Computed values

r²SCAN gives half-Heusler FeZrTe (remark: signs depend on the cell's orientation) an electro-optical coefficient r41 of 1.77 pm/V.
r²SCAN predicts that La2N2S (C2/c) has a conduction-band Fröhlich electron–phonon coupling constant of 1.03, an electron polaron binding energy E_p of 44 meV, a polaronic electron mass of 0.59 m_0, a hole polaron coupling constant (Froehlich alpha) of 1.45, a hole polaron binding energy of 63 meV and a hole polaron effective mass of 1.1 m_0.